Computed values

Ruddlesden-Popper Sr3Co2O7 / r²SCAN+U / mean Sr Bader volume: 15.7 Å^3 / mean Co Bader volume: 6.8 Å^3 / mean O Bader volume: 12.5 Å^3
Mn1 O8 S2 [R3] / r²SCAN+U / mean Mn Bader volume: 7.0 Å^3 / mean S Bader volume: 3.6 Å^3 / mean O Bader volume: 14.4 Å^3
Au1 Cs3 Rb1 [Cmcm] / r²SCAN+rVV10 / mean Cs Bader volume: 72.1 Å^3 / mean Rb Bader volume: 118.1 Å^3 / mean Au Bader volume: 59.0 Å^3
CaFe2Sb2(PO4)6 [R-3] / r²SCAN+U / mean Ca Bader volume: 13.0 Å^3 / mean Fe Bader volume: 7.5 Å^3 / mean Sb Bader volume: 8.5 Å^3 / mean P Bader volume: 2.8 Å^3 / mean O Bader volume: 15.4 Å^3
CaTi2Ir3 [P4/mmm] / r2SCAN / mean Ca Bader volume: 12.7 Å^3 / mean Ti Bader volume: 8.6 Å^3 / mean Ir Bader volume: 23.2 Å^3
B2 Dy3 Ni7 [P6_3/mmc] / r2SCAN / mean Dy Bader volume: 15.2 Å^3 / mean Ni Bader volume: 13.4 Å^3 / mean B Bader volume: 8.0 Å^3
Al3 Ca1 Zn2 [P6/mmm] / r2SCAN / mean Ca Bader volume: 14.7 Å^3 / mean Zn Bader volume: 22.1 Å^3 / mean Al Bader volume: 17.6 Å^3
Ag4 Cd1 S7 Si2 [Cc] / r2SCAN / mean Ag Bader volume: 21.4 Å^3 / mean Cd Bader volume: 20.0 Å^3 / mean Si Bader volume: 6.0 Å^3 / mean S Bader volume: 26.7 Å^3
Au2 Ba3 Pt1 [Cmmm] / r2SCAN / mean Ba Bader volume: 26.2 Å^3 / mean Pt Bader volume: 34.1 Å^3 / mean Au Bader volume: 34.5 Å^3
Ca2 Co1 La2 [P4/mmm] / r2SCAN / mean Ca Bader volume: 27.3 Å^3 / mean La Bader volume: 40.8 Å^3 / mean Co Bader volume: 35.3 Å^3
CaAg(SeO4)2 [C2/m] / r2SCAN / mean Ag Bader volume: 15.5 Å^3 / mean Ca Bader volume: 12.3 Å^3 / mean Se Bader volume: 8.5 Å^3 / mean O Bader volume: 16.3 Å^3
NaErWMoO8 [I-4] / r2SCAN / mean Na Bader volume: 7.8 Å^3 / mean Er Bader volume: 12.4 Å^3 / mean W Bader volume: 9.9 Å^3 / mean Mo Bader volume: 9.5 Å^3 / mean O Bader volume: 13.6 Å^3